When the aqueous cleavage of the Si-H bond of Si(SiH3)3-H (a cluster model of silicon) by HF with H3O⁺ (3 additional explicit water molecules, 1 M preassociated etchant, direct pathway without adduct formation) is calculated with ωB97M-V/SMD//B3LYP-D4 (remark: this method missed its lab check; the change with temperature is unreliable), the Gibbs free energy barrier at 80 °C (largest rise from the reactants or any preceding minimum) is 123.8 kJ mol⁻¹ and the log10(k_Eyring/s⁻¹) per bond at 80 °C with 1 mol/L pre-associated etchant is -5.4.
When adsorbed C atoms on the Ru/Si-terminated RuSi(110) facet, CsCl prototype (surface cell area 0.97 nm²) is calculated with rev-vdW-DF2 (remark: not checked against measurements), the mean energy of formation per adsorbate from CH4(g) and H2(g) at 1.0 per nm² is 2.18 eV and the mean energy of formation per adsorbate from CH4(g) and H2(g) at 4.1 per nm² is 2.45 eV.
When the H-transfer step from adsorbed CH3N(CH2)CH3 to the Ni(111) surface, CH3N(CH2)CH3* → CH3N(CH2)CH2* + H* is calculated with harmonic transition-state theory on rev-vdW-DF2 (remark: this method missed its lab check on barriers), the log10 of the forward rate constant in s⁻¹ at 200 °C is 5.4, the log10 of the forward rate constant in s⁻¹ at 300 °C is 6.6, the log10 of the forward rate constant in s⁻¹ at 400 °C is 7.5 and the lg(k_rev/s⁻¹) at 300 °C, site-normalised, unit coverages is 5.7.
We ran r²SCAN on r²SCAN+rVV10 geometries on a free-standing (111) film of 5 cation layers cut from polar orthorhombic (Pca21) Hf0.5Zr0.5O2 (polar axis c, Hf and Zr in alternate planes, at +1.5% biaxial strain, bare) (remark: not checked against measurements) and found that its energy of the corresponding bulk at the same strain with respect to unstrained monoclinic (P21/c) bulk is 65.7 meV per cation and its ΔE_vac (P+ surface minus P− surface) is -1.29 eV.
We ran transition-state theory on optB88-vdW//r²SCAN+rVV10 on the reaction O-[C3H9Si]* + Hf(NMe2)4 → O-Hf(NMe2)3* + [C3H9Si]NMe2 (Hf(NMe2)4 = tetrakis(dimethylamido)hafnium) at a full inhibitor layer of chlorotrimethylsilane (bound by SiMe3Cl + H* → SiC3H9* + HCl; 2.5 per nm²) on amorphous HfO2 with 6.7 OH per nm² (1.19 nm² cell, gas at 10 Pa) (remark: not checked against measurements; an unconfirmed saddle; one patch of a glass that a learned potential made; other bonds change too; with estimated vibrations) and found that its log₁₀ of the net reaction rate per surface site (s⁻¹) at 150 °C, side reactions ignored is -17.3, its log₁₀ of the net reaction rate per surface site (s⁻¹) at 250 °C, side reactions ignored is -15.5 and its log₁₀ of the net reaction rate per surface site (s⁻¹) at 350 °C, side reactions ignored is -14.3.
When the intermediate in the aqueous cleavage of the Si-N bond of Si(OH)-NH at a corner of the cage Si4(NH)6, whose other corners bear H (a cluster model of silicon nitride) by H3PO4 (3 further explicit waters, etchant at 1 mol/L, associative path; at this point: adduct) is calculated with ωB97M-V/SMD//B3LYP-D4, the Wiberg bond index of the Si–N bond to the leaving group is 0.33, the IAO atomic charge at the Si centre is 1.76 e and the charge of the departing N atom in the intrinsic atomic orbital basis is -0.96 e.
We ran detailed balance with unit sticking on optB88-vdW//rev-vdW-DF2 on WOI4 adsorbed on Si-terminated t-WSi2(112) (remark: the same calculation in rev-vdW-DF2 missed its lab check on binding energies; the surface itself rearranges; some starts fell apart, so it may be short-lived) and found that its log10 of the rate constant for desorption in s⁻¹ at 200 °C is -19.6, its log10 of the rate constant for desorption in s⁻¹ at 300 °C is -13.1 and its log10 of the rate constant for desorption in s⁻¹ at 400 °C is -8.5.
When a neutral P atom interacting with a neutral Zr atom in vacuum (lowest state found, E_int/V_nn, with V_nn the nuclear repulsion energy) is calculated with scalar-relativistic r²SCAN (remark: not checked against measurements; r2SCAN's free Zr atom has a configuration that isn't the lowest in CCSD(T)), the screening function at an interatomic distance of 1.5 Å is 0.00187, the screening function at an interatomic distance of 1.6 Å is 0.00103, the screening function at an interatomic distance of 1.8 Å is -0.000152 and the screening function at an interatomic distance of 2 Å is -0.000748.
We ran scalar-relativistic Hartree-Fock on a neutral Mg atom interacting with a neutral Sc atom in vacuum (lowest electronic state found, unrestricted calculation) (remark: unlike r2SCAN's) and found that its number of excess majority-spin electrons at a distance of 0.8 Å is 5, its number of excess majority-spin electrons at a distance of 1.4 Å is 1, its number of excess majority-spin electrons at a distance of 1.5 Å is 1, its number of excess majority-spin electrons at a distance of 1.6 Å is 1, its number of excess majority-spin electrons at a distance of 2.2 Å is 1 and its number of excess majority-spin electrons at a distance of 2.4 Å is 1.
When the reaction MoCp2H2 → MoH(C5H5)2* + H* (MoCp2H2 = bis(cyclopentadienyl)dihydridomolybdenum) at a full inhibitor layer of (dimethylamino)trimethylsilane (bound by SiMe3(NMe2) → SiC5H14N* + ½ H2; 2.0 per nm²), less one molecule per cell, on W(110) (clean surface) (1.48 nm² periodic slab, gas held at 10 Pa) is calculated with transition-state theory on r²SCAN+rVV10 (remark: not checked against measurements; from a constrained structure, not a true saddle; with estimated vibrations), the activation energy for reaction out of the adsorbed state from the Arrhenius equation at 250 °C is 0.34 eV, the lg(A/s⁻¹) for the forward reaction of the adsorbed reactant, T = 250 °C is 13.1, the log10 of the surface reaction rate constant relative to the adsorbed state, k in s⁻¹, T = 250 °C is 9.8, the base-10 logarithm of the reverse rate coefficient in s⁻¹ at 250 °C is 13.0 and the lg of the reactive collision probability at the surface at 250 °C is 0.0.
When a neutral P atom interacting with a neutral Sn atom in vacuum (state: lowest found, energy reference: free atoms) is calculated with scalar-relativistic MP2 (remark: not checked against measurements), the two-body interaction energy at 1.2 Å separation is 50.42 eV, the two-body interaction energy at 1.3 Å separation is 33.19 eV, the two-body interaction energy at 1.4 Å separation is 21.30 eV, the two-body interaction energy at 1.5 Å separation is 13.00 eV, the two-body interaction energy at 1.6 Å separation is 7.233 eV and the two-body interaction energy at 1.8 Å separation is 0.717 eV.
We ran rev-vdW-DF2 on B–H bond scission in adsorbed BH to give adatoms on fluorine-precovered Ir(211) (14.6 F atoms/nm²) (surface cell area 1.09 nm²) (remark: this method missed its lab check on clean surfaces' barriers; the layer rearranges into a higher form than its reference, and a lower one may exist; the layer has a lower arrangement that the search missed; the layer rearranges into a lower form than its reference; the top lies below the separated reactants or products) and found that its activation energy from the adsorbed reactant is 0.61 eV.
We ran RPBE on CsCl-type RuTi and found that its lattice parameter along the a axis is 3.101 Å. When it is measured, a = 3.067 Å (B2).
When V_O–V_O in monoclinic Ga2O3 (at O sites with 3 Ga neighbors (average 1.91 Å) and 3 Ga neighbors (average 1.87 Å), spin moment 1 μB in the +3 charge state and 0 μB in the +2 charge state, with the +3 charge state in a metastable structure) is calculated with DD-r²SCAN (remark: one charge is never the lowest (negative U); the pair isn't bound at some charges; such barriers missed their lab check, and real ones can be far lower), the electron capture barrier E_b (classical, CCD, initial charge state q = +3) is 1.10 eV and the non-radiative electron-capture barrier by Marcus theory, starting from charge state +3 is 0.97 eV.
We ran harmonic transition-state theory on optB88-vdW//rev-vdW-DF2 on the elementary step Ta(CH3)F4(ads) + H(ads) → TaF4(ads) + CH4(ads) on the Al-terminated (110) surface of Al3Ta (remark: the same calculation in rev-vdW-DF2 missed its lab check on barriers; a lower minimum lies just before the saddle) and found that its base-10 logarithm of the per-site forward rate constant in s⁻¹ at 200 °C and unit coverages is 6.4, its base-10 logarithm of the per-site forward rate constant in s⁻¹ at 300 °C and unit coverages is 7.5 and its base-10 logarithm of the per-site forward rate constant in s⁻¹ at 400 °C and unit coverages is 8.3.
We ran r²SCAN+rVV10 on zinc blende AlN with Mg on 8.33% of the cation sites and O on 8.33% of the anion sites (stress-free, one quasi-random Al44Mg4N44O4 cell) (remark: not checked against measurements) and found that its relative energy (wurtzite phase = 0) is 43.5 meV per formula unit.